| crystal | space group | case | functional | remark | result |
|---|---|---|---|---|---|
| HgSnCO | R3m | (11-20) surface, 14.5 Å film | r2SCANh | - | calculated band gap 0.82 eV |
| (010) monoclinic CaCd$_{2}$C$_{3}$N$_{6}$ surface | C2/m, no. 12 | 16.0 Å film | SCAN | doubtful: it includes the strain energy of another functional's geometry | surface energy 0.56 J/m² |
| trigonal Ge$_{5}$Si$_{3}$ | P3m1, no. 156 | neutral vacancy on the Ge sublattice (VGe) (site 3 of 5), 32-atom cell | PBEsol | - | mean outward shift of the defect site's first shell of neighbours -0.303 Å; largest shift of a host atom 0.379 Å |
| hexagonal Mo$_{3}$CrN$_{4}$ | P-6m2, no. 187 | - | SevenNet-l3i5 (machine-learned potential) | - | volume 9.8 Å³ per atom |
| (10-10) trigonal Pd$_{2}$In$_{3}$ surface | P-3m1, no. 164 | 12.0 Å film | optB86b-vdW | doubtful: it includes the strain energy of another functional's geometry | surface energy 1.25 J/m² |
| (11-20) trigonal InGaNAs surface | P3m1, no. 156 | 7.5 Å film | RPBE+D3 | - | ionization energy 4.97 eV |
| (100) monoclinic Ti$_{3}$CN$_{2}$ surface | P2$_{1}$/m, no. 11 | 10.5 Å film | LDA | - | density of states within about 0.2 eV of the Fermi level 0.410 states/eV per atom |
| trigonal Pd$_{3}$Au$_{2}$CuSn$_{6}$ | P-3m1, no. 164 | substitutional Ga on the Au site (GaAu), 25% Ga | PBE | - | lattice constant a 4.242 Å; lattice constant c 16.50 Å; mean distance from the doped site to its 8 nearest neighbours 2.823 Å; change in volume per atom 0.230 % |